First-principles data

When gaseous GaBr3(NCMe) (NCMe: acetonitrile) is calculated with PBE0-D3(BJ), the Ga-Br internuclear separation (center-ligand) is 2.289 Å, the Ga-N internuclear separation (center-ligand) is 2.071 Å, the IAO atomic charge at the Ga center is 0.60 e and the net Bader charge on the Ga center is 1.52 e.